First-principles data

a-InGaZnO4 (cooled at 270 K/ps) with interstitial O, at a site where it rests at charge 0 as a peroxide ion, with O bonded to Ga at 1.84 Å, Zn at 2.01 Å, and O bonded to In at 2.13 Å / HSE06 (remark: a learned potential made the glass; not checked against measurements, and a related check on crystals missed; a single hole may be bound too weakly; one site in one model; a lower form of another sort isn't counted) / transition level below conduction band (0/-1) 0.71 eV / transition level below conduction band (-1/-2) 1.28 eV / transition level above valence band (0/-1) 1.62 eV / transition level above valence band (-1/-2) 1.04 eV